gas-phase reaction Mo(cyclo[CH2CHCHCHCHCHCH])(CO)2 + SiH3NHSiH3 → MoH(cyclo[CH2CHCHCHCHCHCH])(N(SiH3)2)(CO)2, second reactant: a molecular model of an imide bridge; surface modeled: silicon nitride
functional: transition-state theory with Eckart tunneling on PBE0-D3(BJ)//ωB97X-D3(BJ)
remark: not checked against measurements
log10(k_∞/cm³ molecule⁻¹ s⁻¹) at 100 °C: -15.3
log10(k_∞/cm³ molecule⁻¹ s⁻¹) at 200 °C: -15.4
log10(k_∞/cm³ molecule⁻¹ s⁻¹) at 300 °C: -15.5
log10(k_∞/cm³ molecule⁻¹ s⁻¹) at 400 °C: -15.5

gas-phase ligand-exchange reaction SiCl(CH₃)₃ + AlH₃ → SiHCl(CH₃)₂ + AlH₂(CH₃)
functional: transition-state theory with Eckart tunneling on PW6B95-D3(BJ)//ωB97X-D3(BJ)
remark: not checked against measurements
log10(k_∞/cm³ molecule⁻¹ s⁻¹) at 100 °C: -25.8
log10(k_∞/cm³ molecule⁻¹ s⁻¹) at 200 °C: -23.3
log10(k_∞/cm³ molecule⁻¹ s⁻¹) at 300 °C: -21.6
log10(k_∞/cm³ molecule⁻¹ s⁻¹) at 400 °C: -20.5

addition reaction WO₂Cl₂ + HCl → WO(OH)Cl₃ in the gas phase
functional: transition-state theory with Eckart tunneling on r²SCAN-D4//ωB97X-D3(BJ)
remark: not checked against measurements; part of the path wasn't followed, so the barrier may be higher; may be far slower at low pressure
log10(k_∞/cm³ molecule⁻¹ s⁻¹) at 100 °C: -16.6
log10(k_∞/cm³ molecule⁻¹ s⁻¹) at 200 °C: -16.0
log10(k_∞/cm³ molecule⁻¹ s⁻¹) at 300 °C: -15.5
log10(k_∞/cm³ molecule⁻¹ s⁻¹) at 400 °C: -15.2

gas-phase proton-transfer reaction WO₂Cl₂ + N₂H₄ → WO₂(NH₂NH)Cl + HCl
functional: transition-state theory with Eckart tunneling on PBE0-D3(BJ)//ωB97X-D3(BJ)
remark: the same calculation in ωB97M-V missed its lab check on rates
log10(k_∞/cm³ molecule⁻¹ s⁻¹) at 100 °C: -16.1
log10(k_∞/cm³ molecule⁻¹ s⁻¹) at 200 °C: -15.8
log10(k_∞/cm³ molecule⁻¹ s⁻¹) at 300 °C: -15.5
log10(k_∞/cm³ molecule⁻¹ s⁻¹) at 400 °C: -15.3

vapor-phase conversion of WF₆ to W((CH₃)₃CNH)F₅ by protonolysis with (CH₃)₃CNH₂ (byproduct HF)
functional: transition-state theory with Eckart tunneling on PW6B95-D3(BJ)//ωB97X-D3(BJ)
remark: the same calculation in ωB97M-V missed its lab check on rates
log10(k_∞/cm³ molecule⁻¹ s⁻¹) at 100 °C: -27.7
log10(k_∞/cm³ molecule⁻¹ s⁻¹) at 200 °C: -25.1
log10(k_∞/cm³ molecule⁻¹ s⁻¹) at 300 °C: -23.3
log10(k_∞/cm³ molecule⁻¹ s⁻¹) at 400 °C: -22.1

the gas-phase silylation BCl3 + SiH2Cl2 → BCl2SiHCl2 + HCl
functional: transition-state theory with Eckart tunneling on r²SCAN-D4//ωB97X-D3(BJ)
remark: not checked against measurements
log10(k_∞/cm³ molecule⁻¹ s⁻¹) at 100 °C: -37.1
log10(k_∞/cm³ molecule⁻¹ s⁻¹) at 200 °C: -32.3
log10(k_∞/cm³ molecule⁻¹ s⁻¹) at 300 °C: -29.1
log10(k_∞/cm³ molecule⁻¹ s⁻¹) at 400 °C: -26.9

the gas-phase protolysis Ni(CH2CHCH2)2 + CH3OH → Ni(CH2CHCH2)(CH3O) + CH3CHCH2
functional: transition-state theory with Eckart tunneling on PBE0-D3(BJ)//ωB97X-D3(BJ)
remark: the same calculation in ωB97M-V missed its lab check on rates; part of the path wasn't followed, so the barrier may be higher
log10(k_∞/cm³ molecule⁻¹ s⁻¹) at 100 °C: -20.2
log10(k_∞/cm³ molecule⁻¹ s⁻¹) at 200 °C: -18.9
log10(k_∞/cm³ molecule⁻¹ s⁻¹) at 300 °C: -18.0
log10(k_∞/cm³ molecule⁻¹ s⁻¹) at 400 °C: -17.4

the gas-phase protolysis RhCl(CO)2 + HCOOH → Rh(HCOO)(CO)2 + HCl
functional: transition-state theory with Eckart tunneling on PBE0-D3(BJ)//ωB97X-D3(BJ)
remark: the same calculation in ωB97M-V missed its lab check on rates; overstated, as the saddle lies below the reactants
log10(k_∞/cm³ molecule⁻¹ s⁻¹) at 100 °C: -11.4
log10(k_∞/cm³ molecule⁻¹ s⁻¹) at 200 °C: -12.2
log10(k_∞/cm³ molecule⁻¹ s⁻¹) at 300 °C: -12.7
log10(k_∞/cm³ molecule⁻¹ s⁻¹) at 400 °C: -13.0

gas-phase reaction MoO2Br2 + cyclo[OSiH2OSiH2OSiH2] → MoO2(OSiH2OSiH2OSiH2Br)Br, second reactant: a molecular model of a siloxane ring of three Si; surface modeled: silica
functional: transition-state theory with Eckart tunneling on PW6B95-D3(BJ)//ωB97X-D3(BJ)
remark: not checked against measurements
log10(k_∞/cm³ molecule⁻¹ s⁻¹) at 100 °C: -27.4
log10(k_∞/cm³ molecule⁻¹ s⁻¹) at 200 °C: -24.8
log10(k_∞/cm³ molecule⁻¹ s⁻¹) at 300 °C: -23.1
log10(k_∞/cm³ molecule⁻¹ s⁻¹) at 400 °C: -21.8

the gas-phase silylation Cu(iPr-amd) + SiH4 → Cu(SiH3) + HiPr-amd, HiPr-amd: N,N'-diisopropylacetamidine, iPr-amd: N,N'-diisopropylacetamidinate
functional: transition-state theory with Eckart tunneling on PBE0-D3(BJ)//ωB97X-D3(BJ)
remark: not checked against measurements; the pair may be trapped as a complex
log10(k_∞/cm³ molecule⁻¹ s⁻¹) at 100 °C: -10.3
log10(k_∞/cm³ molecule⁻¹ s⁻¹) at 200 °C: -11.0
log10(k_∞/cm³ molecule⁻¹ s⁻¹) at 300 °C: -11.4
log10(k_∞/cm³ molecule⁻¹ s⁻¹) at 400 °C: -11.7

gas-phase reaction Hf(CH3O)(MeCp)2(CH3) + SiH(NH2)3 → HfH(CH3O)(MeCp)2 + Si(CH3)(NH2)3, second reactant: a molecular model of a hydride on nitride; surface modeled: silicon nitride
functional: transition-state theory with Eckart tunneling on r²SCAN-D4//ωB97X-D3(BJ)
remark: not checked against measurements
log10(k_∞/cm³ molecule⁻¹ s⁻¹) at 100 °C: -29.2
log10(k_∞/cm³ molecule⁻¹ s⁻¹) at 200 °C: -26.7
log10(k_∞/cm³ molecule⁻¹ s⁻¹) at 300 °C: -25.0
log10(k_∞/cm³ molecule⁻¹ s⁻¹) at 400 °C: -23.8

gas-phase ligand-exchange reaction WF₆ + Al(C₂H₅)₃ → W(C₂H₅)F₅ + Al(C₂H₅)₂F
functional: transition-state theory with Eckart tunneling on ωB97M-V//ωB97X-D3(BJ)
remark: not checked against measurements
log10(k_∞/cm³ molecule⁻¹ s⁻¹) at 100 °C: -18.8
log10(k_∞/cm³ molecule⁻¹ s⁻¹) at 200 °C: -18.0
log10(k_∞/cm³ molecule⁻¹ s⁻¹) at 300 °C: -17.5
log10(k_∞/cm³ molecule⁻¹ s⁻¹) at 400 °C: -17.1